Calculated properties

With DFT (r2SCAN), we obtain for LaGeSbO₆ in No. 149 (for T = 600 K) a κ_lat (a axis) of 5.0 W/m-K, a lattice contribution to the b-axis thermal conductivity of 5.0 W/m-K and a κ_lat (c axis) of 3.7 W/m-K.

Calculations on SrAu2F8 in I422 with DFT (r2SCAN) (remark: signs depend on the cell's orientation) yield a piezo constant e14 of 0.01 C/m2.

With r2SCAN+rVV10, we obtain for BiSbSe₃ in No. 62 (for T = 300 K) a median speed of heat-carrying phonons along the highest-κ direction of 1.3 km/s and a κ-weighted median phonon lifetime for transport along the most conductive direction of 12 ps.

With DFT (r2SCAN), we obtain for Ag5(PO4)Se in P4/nmm a ν of the strongest IR band of 970 cm⁻¹, an absolute infrared intensity of the most intense band of 2049 km/mol, an infrared intensity sum of 5026 km/mol and a highest polar LO phonon frequency of 1029 cm⁻¹.

Calculations on GaAl₃N₄ in No. 215 with DFT (r2SCAN) yield a Ga RMS displacement per axis at 298 K of 0.055 Å, an Al RMS displacement per axis at 298 K of 0.056 Å and a N RMS displacement per axis at 298 K of 0.059 Å.

With HSE06 + spin-orbit coupling, we obtain for full-Heusler Ru₂TiSi an undoped Seebeck coefficient α at 600 K (scattering rate ∝ DOS) of 419 μV K⁻¹ and an undoped Seebeck coefficient α at 900 K (scattering rate ∝ DOS) of 304 μV K⁻¹.

With DFT (r2SCAN), we obtain for Na₅Ho₄Si₄O₁₆F in No. 82 a highest phonon frequency ω_max of 1043 cm⁻¹, a highest Γ-point LO phonon wavenumber of 1040 cm⁻¹, a mean phonon frequency of 390 cm⁻¹, an equivalent Debye temperature for the first phonon frequency moment of 748 K, a width of the widest forbidden frequency range between phonon bands of 285 cm⁻¹ and a zero-point energy (ZPE) of 72.5 meV atom⁻¹.

Calculations on RhSnS in No. 14 with HSE06 + spin-orbit coupling yield a thermopower S (undoped, T = 300 K) of 583 μV K⁻¹, a thermopower S (undoped, T = 600 K) of 299 μV K⁻¹ and a thermopower S (undoped, T = 900 K) of 208 μV K⁻¹.